Oxygen-site fluorine paired with zirconium-site yttrium in monoclinic zirconium oxide (space group P2₁/c) (charge -1, spin 1/2, on the O site with 3 Zr at a mean 2.09 Å, about C1 symmetry, nucleus: Zr with 7 O at 2.05 to 2.29 Å, 5.71 Å from the atom with the most spin) was studied in PBEsol on HSE06 geometries (remark: hardly checked against measurements for such a metal; much of the isotropic part may be the PAW potential's error; the isotropic part is numerically unsure by about 3 MHz; the orbital term is left out, and may be large; the isotropic part lacks core polarization), where its ⁹¹Zr isotropic hyperfine coupling constant equals -6.55 MHz.